First-principles data

| Crystal | Case | Theory | Remark | Result |
|---|---|---|---|---|
| am-InGaZnO4 | O atom (bonded to 1 In and 3 Zn; 3.89 Å from the defect) at interstitial H (charge -1; as a hydroxyl; nearest metals Zn at 2.5 Å, Zn at 2.5 Å, Ga at 2.7 Å, In at 2.9 Å and Ga at 3.0 Å) | LAK on r²SCAN geometries | such values missed their lab check; a learned potential made the glass; it may ionize in a larger cell; metals trap two of the electrons, and in HSE06 such forms are almost never as stable as charge +1 | quadrupole coupling C_Q of ¹⁷O -2.17 MHz |
| atomic H adsorbed on bare α-quartz SiO2(0001), closed by siloxane bridges | coverage 0.70 per nm² | rev-vdW-DF2//r²SCAN+rVV10 | not checked against measurements | adsorption energy (negative if bound) -0.06 eV; adsorption energy (against half a free H2 molecule) 2.37 eV |